Simulation summary

We ran rev-vdW-DF2//r2SCAN+rVV10 on the reaction O-Cr(acac)2* + H2O → O-Cr(OH)(acac)* + Hacac (co-reactant's ligand exchange; following O-H* + Cr(acac)3 → O-Cr(acac)2* + Hacac; the grafted Cr is bonded to one O and one OH of the surface) on hydroxylated α-cristobalite SiO₂(101) with 4.9 single silanols per nm² (A = 1.63 nm² per surface cell) (remark: r2SCAN+rVV10 missed its lab check on barriers; a lower path may exist; the saddle may be that of another motion) and found that its barrier height referenced to the adsorbed state is 1.11 eV, its ΔE_TS with reactants at infinite separation as reference is 0.30 eV and its barrier for the back reaction of the adsorbed products is 0.07 eV.